Computed values

HSE06 predicts that a Mn_Si center in zinc blende SiGe (F-43m) (ordered compound, not a random alloy, M_tot(q = 0) = 3 μB, M_tot(q = -1) = 4 μB) (remark: may be a broken-symmetry spin state) has a total mass-weighted distortion ΔQ (0/-1) of 1.93 amu^½ Å and a max. atomic displacement, 0/-1 of 0.08 angstrom. HSE06 gives a N_O center in ZnO (charge +1, spin 1, about C1 symmetry, nucleus: O with 4 Zn at 1.92 to 2.00 Å, 3.18 Å from the atom with the most spin) (remark: this charge is never the stable one) an oxygen-17 hyperfine interaction tensor eigenvalue closest to zero of 1.01 MHz, a ¹⁷O A-tensor eigenvalue of intermediate magnitude of 1.05 MHz, a ¹⁷O principal hyperfine coupling constant (largest in magnitude) of -12.3 MHz and a core correction A_1c to the ¹⁷O Fermi-contact hyperfine coupling of 3.62 MHz. LDA on rescaled PBEsol geometries predicts that the (2 1 -1) surface of WSi2 (C11b structure, unreconstructed, vicinal to (110), third lowest-energy edge termination in PBEsol at midway chemical potentials, whose least coordinated atom is W with 5 neighbours, with 1 fewer Si atom per period than the crystal and its terraces would have) (remark: not checked against measurements) has a surface energy (chemical potentials midway between the pure elements' limits) of 3.6 J/m². HISS gives an O vacancy in amorphous InGaZnO4 of low density (5.24 g/cm³) (168-atom sample no. 4) (remark: a learned potential made the glass; not checked against measurements) a macroscopic migration barrier, highest saddle on the easiest long-range path minus deepest-site energy, q = +2 of 2.18 eV. r²SCAN on HSE06 geometries predicts that the B_Si–Si_i complex in Si (charge 0, spin 1/2, about Cs symmetry, nucleus: Si with 4 Si at 2.34 to 2.35 Å, 3.48 Å from the atom with the most spin, mean of 2 alike) (remark: this charge is never the stable one; the isotropic part lacks core polarization) has a ²⁹Si isotropic hf coupling (A_xx + A_yy + A_zz)/3 of -26.6 MHz and a ²⁹Si anisotropic hyperfine parameter b (with A∥ = a + 2b) of -3.11 MHz. PBE0-D3(BJ)//ωB97X-D3(BJ) gives e + SiH2(OSiH3) → H + SiH(OSiH3)+ + 2e (dissociative ionization, gas phase) (remark: not checked against measurements) a reaction threshold energy from thermochemistry at 0 K of 10.75 eV. rev-vdW-DF2 predicts that an ordered monolayer of the alkyne C10H18 (R-C≡CH → RCC* + ½ H2, R = octyl) on (111) face of bare gold (coverage 3.92 molecules nm⁻², 2 per surface cell) (remark: this kind of calculation missed its lab check; without the herringbone reconstruction) has a monolayer thickness (top atom of the uncoated surface to top atom of the molecules, excluding H) of 9.2 angstrom. ωB97M-V//r²SCAN+rVV10 predicts that the reaction Al(HCOO)3* → Al vacancy + Al(HCOO)3(g) at a top Al atom (originally bonded to 5 F) on α-AlF3(01-12), five-coordinated site (cell area 1.92 nm²) (remark: not checked against measurements; a state may be metastable) has a ΔE_des of the etch product of 5.02 eV.